DFT results

According to GFN1-xTB (tight binding), Ga8NAs7 [R3] has a V/N of 20.6 A^3/atom. At the HSE06 hybrid DFT level, Mg2SnGe2O8 [C2/m] shows a CBM effective mass of 0.33 m_0.